crystal, symmetry, case, functional, ⁶⁹Ga quadrupolar coupling constant CQ [MHz], Voronoi spin population of the atom [electrons]
beta-Ga2O3, #12, "fluorine–vacancy complex (F(O)–Vac(Ga)), charge 0, spin 1, on the Ga site with 4 O at a mean 1.84 Å and the O site with 3 Ga at a mean 1.91 Å, about C1 symmetry, nucleus: Ga with 6 O at 1.89 to 2.03 Å, part of the defect, 3.69 Å from the atom with the most spin", PBEsol on HSE06 geometries, 17.2, -0.007